1. CdAl4Sb4S (R3m): r2SCAN+rVV10 rms atomic displacement of cadmium per Cartesian direction at 0 K 0.047 Å, rms atomic displacement of aluminum per Cartesian direction at 0 K 0.054 Å, rms atomic displacement of antimony per Cartesian direction at 0 K 0.040 Å, rms atomic displacement of sulfur per Cartesian direction at 0 K 0.054 Å